According to r2SCAN, the Si adatom on Ni/Si-terminated δ-Ni2Si(101) (unreconstructed surface, lowest-energy termination) (remark: not checked against measurements; a lower path may exist) has a hop-rate prefactor across [010] (Vineyard, harmonic approximation) of 33 THz and an abs(ν‡), imaginary mode at the transition state, across [010] of 1.9 THz.